Within HSE06, SrRhCoP₂ (I-4m2) (remark: without LO-TO splitting) is found to have a highest zone-center phonon frequency of 412 cm⁻¹.

LaPtIn₃ (I4mm) (-1% biaxial strain in the (001) plane) was studied in r2SCAN (remark: without LO-TO splitting), where its highest zone-center phonon frequency equals 187 cm⁻¹.

Within SevenNet-l3i5 (machine-learned potential), Mg3Pd6Ag2Au (C2/m) (+0.8% biaxial strain in the (001) plane) (remark: without LO-TO splitting) is found to have a highest zone-center phonon frequency of 237 cm⁻¹.

magnesium germanium phosphide (P-4m2) (-1% uniaxial strain along [100]) was studied in PET-OMat-S (machine-learned potential) (remark: without LO-TO splitting), where its highest zone-center phonon frequency equals 374 cm⁻¹.